Calculated properties

With DFT (PBEsol), we obtain for Re on Ir's site at the 1/2⟨110⟩ edge dislocation in Ir in Fm-3m (Burgers vector 1/2⟨110⟩, line along ⟨112⟩, glide plane (111), one defect per 9.4 Å of line) a shortest bond length of Re at the dislocation core of 2.58 Å, a Loewdin partial charge of the rhenium atom at the dislocation core of 0.22 e, a core-centre distance of the minimum-energy site of 1.3 Å and an excess Voronoi volume of the lowest-energy site, evaluated in the undecorated dislocation core of 5.8 %.
Calculations on substitutional Re (Mo site) at the mixed-character 1/2⟨111⟩ dislocation with 71° between line and Burgers vector in Mo in #229 (slip vector 1/2⟨111⟩ on (110), line sense along ⟨111⟩, one defect per 8.1 Å of dislocation length) with DFT (PBEsol) yield a Re nearest-neighbour distance in bulk of 2.70 Å and a Löwdin partial charge of Re in bulk material of 0.18 e.